Computed values

Calculations on RhCl₃ on Rh(111) with 5.0 preadsorbed C₂H₅ per nm² (slab cell with a surface area of 1.01 nm²) with rev-vdW-DF2 (remark: an adsorbed state may be short-lived; it may split as it lands) yield a shortest bond from adsorbate Rh to surface Rh of 2.50 Å, a shortest bond from adsorbate Cl to surface Rh of 2.35 Å and a longest Rh-Cl bond length within the adsorbate of 2.43 Å.